Simulation summary

PBEsol ΔSCF on r²SCAN geometries gives a P<sub>O</sub> center in m-hafnia (charge -1, on the O site with 3 Hf at 2.04 to 2.14 Å, atom: Hf with 6 O at 2.05 to 2.35 Å and 1 P at 2.38 Å, 2.4 Å from the defect) (remark: such values missed their lab check, which had only other elements; the frozen core may make Hf's shifts 10 to 20% too large) a Hf 4f core-electron binding energy shift (ΔCEBE) relative to the pristine lattice of -0.89 eV.
HSE06 ΔSCF gives a Hf atom (bonded to 5 O at 1.93 to 2.13 Å; 2.0 Å from the defect's centre; 1.3 Å into the amorphous HfO2 from the interface) at an O vacancy (charge +2; 0.3 Å into the amorphous HfO2 from the interface) in a stack of a-HfO<sub>2</sub> on a-SiO<sub>2</sub> (remark: atoms' shifts narrowly missed their lab check; one small model of the interface; includes a wider rearrangement of the stack; atoms move off their sites; the frozen core made Hf's shifts 21% too large in test molecules) a Hf 4f chemical shift relative to the same atom in the absence of the defect of 1.15 eV.